| Formula | Space group | System | measured | Method | Remark | Net moment [μB/atom] |
|---|---|---|---|---|---|---|
| CuOF | C2/m | on the lattice of AgOF | - | r2SCAN meta-GGA | - | 0.33 |
| FeCo2Pb | Fm-3m | - | - | WC | - | 1.41 |
| Mn3Ni5 | Cmmm | -1% [010] uniaxial strain | - | DFT (PBEsol) | - | 1.63 |
| ZrMnZn3Hg | R3m | +0.8% [0001] uniaxial strain | - | AM05 | - | 0.20 |
| Pu2O2Te | P-3m1 | - | - | DFT (PBEsol) | - | 2.00 |
| Fe7Co2 | P-3m1 | +1.5% biaxial strain in the (0001) plane, other dimensions held | - | optPBE-vdW | - | 2.36 |
| Hf2MnSe3S3 | Cm | in the Ti2MnSe3S3 lattice | - | r2SCAN+rVV10 | - | 0.34 |
| V2MoS6 | P-6m2 | - | - | rev-vdW-DF2 | - | 0.16 |
| Ti2Co3Ni2Al3 | P4mm | P = 6 GPa | - | DFT (PBEsol) | doubtful: the run may have ended in a false, metastable or unconverged electronic or spin state | 0.00 |
| V3CoGaTe8 | R3m | - | - | vdW-DF-C09 | doubtful: the cell's symmetry or starting geometry may have kept it from a lower structure | 0.37 |
| Co4N (tetracobalt nitride) | Pm-3m | - | - | vdW-DF2 | - | 1.26 |
| RbNaRuF6 | P312 | - | - | DFT-LDA | - | 0.22 |
| CrFe3Se4 | P-43m | - | - | r2SCAN+SOC | doubtful | 1.00 |
| VBSbO | P4/nmm | in the VBAsO lattice | - | r2SCAN meta-GGA | - | 0.65 |
| Y2CoPt | P4/mmm | in the Y2CoNi lattice | - | r2SCAN+SOC | - | 0.18 |
| SrMoFeP2 | I-4m2 | - | - | HSE06 hybrid DFT | - | 0.52 |
| Cr2NiAg | P4/mmm | - | - | r2SCAN meta-GGA | - | 0.00 |
| NbMnRuGa | F-43m | - | - | DFT (PBEsol) | - | 0.23 |
| CrV2S4 | P-1 | - | - | DFT-LDA | - | 0.00 |
| Y2Co2In | Immm | - | - | DFT (PBEsol) | - | 0.08 |
| Fe3Co | Immm | +4.5% biaxial strain parallel to (010) | unstrained Fe3Co (phase not stated): saturation moment per atom = 2.5 μB (approximate peak value of Fe-Co alloys near this composition) | DFT (PBEsol) | - | 2.38 |
| Mn3P | I-4 | +1.6% uniaxial strain along [001] | - | r2SCAN meta-GGA | - | 2.36 |
| LiY2OsO6 | P2_1/c | - | - | DFT (PBEsol) | - | 0.30 |
| Fe4PtPd3 | P4/mmm | - | - | HISS | - | 1.82 |